| compound | symmetry | functional | formation energy per atom [eV per atom] |
|---|---|---|---|
| MoNbS3Se | Pm | rVV10 | -0.98 |